Compound	Symmetry	Method	Electron effective mass [electron masses]
ordered ScGa<sub>0.5</sub>Al<sub>0.5</sub>O<sub>3</sub>	R3	DFT-PBE	0.61